First-principles data

At the DFT-r2SCAN level, a (001) slab of MoFe2B4 in #71 (slab thickness = 18.8 Å) (remark: doubtful: it includes the strain energy of another functional's geometry) shows a surface energy of 2.05 J/m2. According to EAM (force field), the (10-11) surface of AgAl in R-3m (5.1 Å film) has a surface energy of 1.05 J/m2.